CdI2-type tin diselenide by PW91 -> computed band gap 0.32 eV [measured: band gap 0.97 eV (CdI2 type, single crystal, 300 K, indirect, forbidden transitions, optical absorption edge)]
Pb3SeTe2 (P-3m1) by hybrid DFT (HSE06) -> computed band gap 0.96 eV